According to GGA-PBEsol, the band of the Mo-O stretch of O bonded to Mo and Zr (the lower in wavenumber of 2 such; one mode per cell) at the reacting site after the step MoO2Cl2 → MoO2Cl* + Cl* on clean (-111) facet of m-ZrO2 (1.3 nm² cell) (remark: such values missed their lab check in r2SCAN+rVV10; the product may have lower forms) has a harm. freq. of 827 cm^-1.
At the rev-vdW-DF2 level, the band of the Si-H stretch of SiH bonded to three Si (2 modes per cell) beside the reacting site before the step BH3(g) → BH2* + H* (at two bonded surface atoms (bare Si and bare Si)) on otherwise H-passivated (110) surface of Si (1.3 nm² cell) (remark: not checked against measurements) shows an infrared intensity per cell for polarization perpendicular to the surface of 20 km/mol.
According to DD-r2SCAN, a pair made of an O monovacancy and a Mg atom occupying a Si lattice site (V(O)–Mg(Si)) in low quartz (silicon(IV) oxide) (net spin 1 μB at charge +1 and 0 μB at charge 0) (remark: such barriers missed their lab check, and real ones can be far lower) has a hole capture barrier from Marcus theory (initial charge state 0) of 0.36 eV.
At the ωB97M-V//ωB97X-D3(BJ) level, the protolytic elimination of HI from TaH3I2 + H2 to form TaH4I in the gas phase (remark: this method missed its lab check on transition metals' reaction enthalpies) shows a reaction enthalpy ΔHr (298 K) of 169.1 kJ/mol, a Gibbs free energy of the products relative to the reactants at 100 °C and 1 bar of 160.2 kJ/mol, a Gibbs free energy of the products relative to the reactants at 200 °C and 1 bar of 157.4 kJ/mol, a Gibbs free energy of the products relative to the reactants at 300 °C and 1 bar of 154.7 kJ/mol and a Gibbs free energy of the products relative to the reactants at 400 °C and 1 bar of 152.0 kJ/mol.
According to HSE, interstitial F next to interstitial O in zinc-blende SiGe (space group F-43m) (an ordered alloy, charge 0, spin 1/2, about Cs symmetry, nucleus: Ge with 4 Si at 2.40 Å, 3.83 Å from the atom with the most spin) (remark: this charge is never the stable one; sensitive to the k-mesh) has a spin-up minus spin-down electron count in the atom's Voronoi cell of 0.046 electrons, a site-projected net spin of s character (PAW sphere) of 0.004 electrons, a PAW-sphere p spin population of the atom of 0.024 electrons and an atomic d spin population ρd (PAW sphere) of 0.002 electrons.
According to r2SCAN+rVV10 on rev-vdW-DF2 geometries, an ordered monolayer of the phosphonic acid C12H24F3O3P (R-PO(OH)2 → RPO3H* + ½ H2, R = 12,12,12-trifluorododecyl) on bare Cu(100) substrate (4.51 molecules per nm², 2 per cell) (remark: this kind of calculation missed its lab check; such changes were mostly too negative) has a ΔWF upon coating of 0.67 eV.
According to PBEsol on HSE06 geometries, Be on Ga's site next to In on Ga's site in beta-Ga2O3 (space group C2/m) (charge +1, spin 1, on the Ga site with 4 O at a mean 1.84 Å and the Ga site with 6 O at a mean 2.00 Å, about C1 symmetry, nucleus: Ga with 6 O at 1.91 to 2.11 Å, 4.19 Å from the atom with the most spin) (remark: the isotropic part lacks core polarization) has a gallium-69 contact hyperfine constant of -16.2 MHz and an axial hyperfine coupling constant b of ⁶⁹Ga (with A∥ = a + 2b) of -0.23 MHz.
At the HSE level, Si on Hf's site next to Si on Hf's site in monoclinic HfO2 (space group P21/c) (charge +1, spin 1/2, about C1 symmetry, nucleus: O with 3 Hf at 2.06 to 2.18 Å, 2.56 Å from the atom with the most spin) shows a PAW-sphere p spin population of the atom of 0.011 electrons.
According to r2SCAN+rVV10, ZrO2:(Ge,Sn) in the polar Pca2₁ phase, on 6.25% and 6.25% of cation sites respectively (stress-free, one quasi-random Zr28Ge2Sn2O64 cell, uniform polarization reversal through the tetragonal structure) (remark: not checked against measurements; the path passes a structure below both polar states) has an energy barrier to polarisation reversal, ΔEb of 17.9 meV per formula unit.
According to r2SCAN ΔSCF, a pair made of a H interstitial and a Ge monovacancy (H(i)–V(Ge)) in hexagonal germanium(IV) oxide (charge -3, atom: O with 1 Ge at 1.69 Å, 1.5 Å from the defect) (remark: such values missed their lab check) has a core-hole screening component of the oxygen 1s XPS chemical shift vs. the defect-free crystal of -0.23 eV.
At the PBEsol on r2SCAN+rVV10 geometries level, a freestanding (001)-oriented HfO2 thin film 6 cation layers thick, cut from the ferroelectric orthorhombic Pca2_1 phase (polar axis c, 1×2 cell, with 2 × (OH⁻ added on the positive face and H⁺ added on the negative face), doped with 2 Lu for Hf and 1 O vacancy per 52 Å² cell, dopants in the outermost cation layer at the polarization's negative face) (remark: the same calculation in r2SCAN+rVV10 missed its lab check; includes a rearrangement of a face with the dopants in the middle) shows an E_seg(Lu) vs. slab center, negative means segregation is favored of -0.127 eV per Lu.
At the r²SCAN level, Zn on Al's site next to Zn on Al's site in alpha-Al2O3 (space group R-3c) (in its lowest form at each charge) (remark: the spin is unsure; its two charges lie on unlike sites or axes; not checked against measurements) shows a trap level Et − Ev (1+/0) of 0.28 eV, a pressure coefficient of the (+1/0) transition level relative to the valence band maximum of 2 meV/GPa and a pressure coefficient of EC − ε(+1/0) of 47 meV/GPa.
According to r2SCAN with a full core hole, an O atom (of a hydroxyl; neighbours Ga at 2.04 Å (which has 5 O), Zn at 2.17 Å (6 O), In at 2.36 Å (5 O); H at 0.972 Å; 0.97 Å from the defect) at interstitial H (charge +1; as a hydroxyl; nearest metals Ga at 2.5 Å, In at 2.5 Å, Ga at 2.8 Å, Zn at 2.9 Å and In at 2.9 Å) in In-Ga-Zn oxide (amorphous, 2:1:3 metal atomic ratio) (remark: such values missed their lab check; a learned potential made the glass) has an O K-edge onset energy relative to that of the same atom in the defect-free cell of 1.77 eV and a centre-of-gravity shift of the O K-edge absorption spectrum with respect to the same atom in the defect-free cell of 0.75 eV.
At the r2SCAN-D4//ωB97X-D3(BJ) (ωB97X-V for some structures) level, the post-reaction complex of the ligand exchange WH2Cl3 + AlH3 → WH3Cl2 + AlH2Cl in the gas phase (doublet) (remark: not checked against measurements; a structure keeps a stray imaginary mode; strong spin-orbit coupling is left out) shows a relative enthalpy at 298 K (vs. separated reactants) of -192.6 kJ/mol.
At the RPBE on r2SCAN geometries level, Ag hopping between interstitial positions in Ti2AlN (space group P63/mmc, #194) (remark: not checked against measurements) shows a migration energy in the (001) plane of 0.14 eV, an upper limit on the migration energy for diffusion in all three dimensions of 9.12 eV and a formation energy of the highest transition state for Ag migration, referenced to bulk Ag of 2.62 eV.
According to HSE06-D3(BJ)//r2SCAN+rVV10, the reaction NH3(g) → NH2* + H* (dissociative adsorption; NH2 goes to the Ga atom and H to the N atom) at two bonded surface atoms (bare Ga and bare N) on GaN (10-10) (clean surface, in-plane strain +1.5%) (1.35 nm² cell) (remark: not checked against measurements) has a ΔE_ads before reaction (negative if bound) of -1.59 eV and a ΔE_rxn from the separated reactants to the product of -1.99 eV.